## bare W(110), reaction Hf(NEtMe)4 → C12H31HfN4* + H* (by C-H scission; Hf(NEtMe)4 = tetrakis(ethylmethylamido)hafnium) at a full inhibitor layer of trimethoxy(propyl)silane (bound by Si(nPr)(OMe)3 → SiC5H13O2* + CH2O* + ½ H2; 2.0 per nm²), less one molecule per cell,, 1.48 nm² cell
r²SCAN+rVV10 results
remark: an unconfirmed saddle; the reference layer relaxed to a lower form
Bader charge of the reacting W atom at the transition state: 0.15 e
Bader charge of the reacting C atom at the transition state: 0.33 e
Bader charge of the reacting H atom at the transition state: -0.28 e